First-principles data

Compound & System & Functional & Remark & Result \\
\hline
isolated neutral P–Pb diatomic system & lowest state found, head-on (180° c.m. scattering), c.m. energies & scalar-relativistic PBE0 & not checked against measurements & distance of closest approach at 300 eV 0.845 Å; distance of closest approach at 1000 eV 0.603 Å; distance of closest approach at 3000 eV 0.420 Å \\
AlN & P_Al center, charge +1, spin 1/2, about Cs symmetry, nucleus: Al with 4 N at 1.87 to 1.98 Å, 2.86 Å from the atom with the most spin, mean of 2 alike & PBEsol on HSE06 geometries & this charge is never the stable one; the isotropic part lacks core polarization & isotropic hyperfine parameter a for ²⁷Al -3.72 MHz; ²⁷Al dipolar hyperfine coupling b (A_∥ = a_iso + 2b) 2.79 MHz \\
gaseous CoCp(CO) & name: carbonyl(cyclopentadienyl)cobalt & CCSD(T)//ωB97X-D3(BJ) & - & vertical IP 7.59 eV \\
unsupported (010) nanosheet comprising 6 cationic layers of m-HfO2 (P21/c) & pristine surface, (2×1) cell & one-shot HSE06 on r2SCAN+rVV10 orbitals and geometries & not checked against measurements; the k-mesh can miss a band edge & ionization energy averaged over both surfaces 9.11 eV; depth of the conduction band minimum below the vacuum level, averaged over both faces 3.48 eV; calculated VBM–CBM gap (counting any surface states) 5.64 eV \\
reduced-density amorphous InGaZnO4 (ρ = 4.75 g cm⁻³) & O atom (bonded to 1 In and 2 Ga at 1.83 to 2.12 Å), undefected host, quenched structure no. 2 & HSE06 on r2SCAN geometries & such values missed their lab check; a learned potential made the glass & ¹⁷O quadrupolar coupling constant C_Q 5.07 MHz \\
BF2 adsorbed on Ir(111) & - & RPBE//rev-vdW-DF2 & the same calculation in rev-vdW-DF2 missed its lab check & E_form (ref. HF(g), BH3(g), H2(g)) -3.14 eV \\
β-Si3N4(0001) with 6.0 NH2 and 6.0 NH per nm² & Cl atom (in Cl3Zr; bonded to Zr; accepting an H bond from N; one of 2 alike) of the adsorbed product of the step N-H* + ZrCl4 → N-ZrCl3* + HCl, coverage 0.67 per nm² & PBEsol ΔSCF on r2SCAN+rVV10 geometries & not checked against measurements; the product may have lower forms & Cl 2p3/2 binding energy shift relative to Cl bonded to Zr in gas-phase ZrCl4 -4.40 eV \\
Ga(NMe2)3 adsorbed on hydroxylated bixbyite In2O3(111), with 3.4 bridging OH per nm² & coverage 0.56 per nm², intact & r2SCAN+rVV10 & not checked against measurements; counts from the monomer, though the vapour can be largely dimers; a bond of the surface opens & electronic adsorption energy ΔE_ads, exothermic negative -3.00 eV \\
bare RuAl(110) & C atom (bonded to O and Cr; one of 2 alike) of intact adsorbed Cr(CO)6, coverage 1.00 per nm² & PBEsol ΔSCF on r2SCAN+rVV10 geometries & not checked against measurements; at best metastable, as a reacted form is lower & XPS chemical shift of C 1s vs. C bonded to O and Cr in the free Cr(CO)6 molecule, corrected by adding the adsorbate-free surface's work function -3.06 eV \\
Mo monomer on Cu(100) with a quarter of the first-layer atoms replaced by Ni & - & transition-state theory on r2SCAN+rVV10 & not checked against measurements; a lower route may have been missed; functionals disagree on its spin; the added element's arrangement is assumed & single-path hopping rate in the most favorable direction at 25 °C 2.9 s⁻¹; single-path hopping rate in the most favorable direction at 100 °C 750 s⁻¹; single-path hopping rate in the most favorable direction at 250 °C 430000 s⁻¹; single-path hopping rate in the most favorable direction at 400 °C 1.4e+07 s⁻¹ \\
amorphous In-Ga-Zn oxide (In:Ga:Zn = 5:1:6) & O atom (bonded to 4 In at 2.10 to 2.35 Å), defect-free, quenched sample 4 & r2SCAN & such values missed their lab check; a learned potential made the glass & ¹⁷O quadrupolar coupling constant C_Q 3.28 MHz; EFG tensor asymmetry 0.65 \\
amorphous oxide of In and Ga in the atomic ratio 2:1 & In atom (bonded to 5 O; to 6 O without the defect; 2.69 Å from the defect) at an O vacancy (charge +2; the missing O was bonded to 2 In and 2 Ga; nearest metals Ga at 2.2 Å, In at 2.6 Å, In at 2.7 Å, Ga at 2.7 Å and Ga at 3.4 Å) & LAK on r2SCAN geometries & such values missed their lab check, which had only other elements; a learned potential made the glass & quadrupole coupling constant C_Q of ¹¹⁵In -185 MHz \\